DFT results

Al₃Ru₄Mo (Cmmm, #65), Cmmm order with 42% unlike pairs by PET-MAD-S 1.6 (machine-learned potential) -> transverse acoustic velocity v_T in polycrystalline form 3.491 km/s, θ_D from the mean sound velocity 484.1 K
Ge7S2SeTe4 (R3m), +1.6% biaxial strain in the (0001) plane, other dimensions held by DFT-PBEsol (remark: doubtful) -> orientationally averaged effective hole mass (harmonic average) 0.434 m_0
NiMoB₂ (Pnma, #62) by DFT-PBEsol -> E_form -0.4 eV/atom
BeCN₂ (I4̄2d, #122), +0.75% biaxial strain in the (001) plane by mBEEF -> conduction-band effective mass 0.92 m_0
V9MoW (Cm), at 4.5 GPa by SG4 -> theoretical bandgap 0.0 eV
AgBa₂SbO₆ (I4/m, #87), +1.2% uniaxial strain along [001] by DFT (r2SCAN) -> volume 15 A^3/atom
NbTaZrSb (I4/mmm, #139) by SevenNet-l3i5 (machine-learned potential) -> volume 20 A^3/atom
VZr₂HfN₄ (Cm, #8), -1.5% uniaxial strain along [100] by DFT (r2SCAN) -> volume 11 A^3/atom
Ag₁₀AuPt (Cm, #8) by DFT-PBEsol -> theoretical bandgap 0.0 eV
AlF₂Br (C2/m, #12) by TPSSh -> theoretical bandgap 5.6 eV
RhV₄Nb (F4̄3m, #216) by DFT-PBEsol -> volume 14 A^3/atom
AlIn₂N₂Sb (P3̄m1, #164) by PET-OMat-S (machine-learned potential) -> polycrystalline shear modulus in the Voigt-Reuss-Hill approximation 15.48 GPa, E_Hill 44.03 GPa, elastic tensor component C11 158.4 GPa, elastic tensor component C12 99.71 GPa, elastic tensor component C13 35.55 GPa, elastic tensor component C33 190.9 GPa
Mn2InAl (P4/mmm) by DFT-PBEsol (remark: doubtful: the cells may differ in a second way, such as a distortion that only some of them made, so their differences needn't come from the stated change) -> E_form 0.0 eV/atom
IrV₉ (C2/m, #12) by DFT-PBEsol -> volume 13 A^3/atom
NiLiC₂O₆ (R3̄, #148) by DFT (r2SCAN) -> total magnetic moment per atom 0.1 μ_B/atom
BAlPSb (Pmm2, #25) by DFT-PBEsol -> volume 19 A^3/atom